Computed values

| Formula | Case | Theory | C_Q(⁶⁹Ga) [MHz] | Local spin population from Voronoi analysis [electrons] |
|---|---|---|---|---|
| GaN | vacancy on the Ga sublattice (VGa), charge -2, spin 1/2, about Cs symmetry, nucleus: Ga with 4 N at 1.92 to 1.95 Å, 1.93 Å from the atom with the most spin | DD-PBE0 on HSE06 geometries | -14.3 | -0.002 |